First-principles data

compound & space group & system & functional & remark & result \\
\hline
Ga9Al16Pb2P18As9 & Imm2, orthorhombic & middle pair & DFT-PBEsol & doubtful & total magnetic moment per cell 0.354 Bohr magnetons; max. atomic spin moment m_s 0.019 Bohr magnetons \\
BaSc2Pt2 & I4/mmm, tetragonal & neutral point defect Sc(Ba), 25-atom cell & DFT-PBEsol & - & DOS within ~0.4 eV of E_F 0.902 states/eV per atom \\
CoCuIn2 & P4/mmm, tetragonal & neutral point defect In(Co), 32-atom cell, from the pure elements & DFT-r2SCAN & - & defect formation enthalpy ΔH_f 1.8 eV \\
CuFeBr2I2 & P1, triclinic & point defect Te(I) (site 1 of 2), 1 in 8 & GAM & - & total magnetic moment per cell 1.002 Bohr magnetons; max. atomic spin moment m_s 3.597 Bohr magnetons \\